Simulation summary

interstitial H at the asymmetric 52.2° grain boundary (3 -4 0)/(2 -11 10) (Σ75) in bcc Mo, site ranked 148 of 210 from the most stable by a learned potential, 0.67 solute atoms per nm² by DFT (PBEsol) (remark: not checked against measurements) → segregation energy from its most stable site in bulk Mo (negative if bound) -0.18 eV